Computed values

According to r2SCAN+rVV10, In2CaAs2 in R-3m, #166 has an electrons per atom (filled shells, In 5s) of 1.1, a band centre from the valence band top (filled shells, In 5s) of -6.35 eV, an electrons per atom (filled shells, In 5p) of 1.8, an electrons per atom (filled shells, As 4s) of 1.6, a band centre from the valence band top (filled shells, As 4s) of -11.31 eV and an electrons per atom (filled shells, As 4p) of 4.2.